crystal; method; remark; result
isolated Mg adatom on Al(110); transition-state theory on PBEsol with r2SCAN+rVV10's prefactor; the same calculation in r2SCAN+rVV10 missed its lab check on barriers; "adatom hop rate per path along the easy diffusion direction at 25 °C 3.5e+07 s⁻¹; adatom hop rate per path along the easy diffusion direction at 100 °C 3.6e+08 s⁻¹; adatom hop rate per path along the easy diffusion direction at 250 °C 5.1e+09 s⁻¹; adatom hop rate per path along the easy diffusion direction at 400 °C 2.2e+10 s⁻¹"
single W adatom on Cu(111) with Sn in a quarter of its top layer; transition-state theory on r2SCAN+rVV10; "not checked against measurements; the adatom is metastable, as it's lower once it enters or rearranges the surface; functionals disagree on its spin; the added element's arrangement is assumed"; "adatom hop rate per path along the easy diffusion direction at 25 °C 11000 s⁻¹; adatom hop rate per path along the easy diffusion direction at 100 °C 510000 s⁻¹; adatom hop rate per path along the easy diffusion direction at 250 °C 4.1e+07 s⁻¹; adatom hop rate per path along the easy diffusion direction at 400 °C 4.7e+08 s⁻¹"
a single Sb adatom on Au(111); transition-state theory on RPBE with r2SCAN+rVV10's prefactor; the same calculation in r2SCAN+rVV10 missed its lab check on barriers; "adatom hop rate per path along the easy diffusion direction at 25 °C 1.9e+09 s⁻¹; adatom hop rate per path along the easy diffusion direction at 100 °C 8.2e+09 s⁻¹; adatom hop rate per path along the easy diffusion direction at 250 °C 4.2e+10 s⁻¹; adatom hop rate per path along the easy diffusion direction at 400 °C 1e+11 s⁻¹"
adsorbed V monomer on fully F-capped Si(111) (one F per topmost Si); transition-state theory on PBEsol with r2SCAN+rVV10's prefactor; "the same calculation in r2SCAN+rVV10 missed its lab check on barriers; an idealized termination; only a scale, as the barrier is under 3 kT"; adatom hop rate per path along the easy diffusion direction at 400 °C 3.2e+11 s⁻¹